DFT results

1. monoclinic HfO$_{2}$ (space group P2$_{1}$/c), substitutional Nb impurity at the Hf site next to a substitutional Ba impurity at the Hf site, charge -2, spin 1/2, about C1 symmetry, nucleus: Ba with 7 O at 2.37 to 2.59 Å, part of the defect, 3.34 Å from the atom with the most spin: r2SCAN on HSE06 geometries (remark: the isotropic part lacks core polarization) isotropic ¹³⁷Ba hyperfine coupling a -3.57 MHz, axial ¹³⁷Ba hyperfine coupling b (A∥ = a + 2b) 0.48 MHz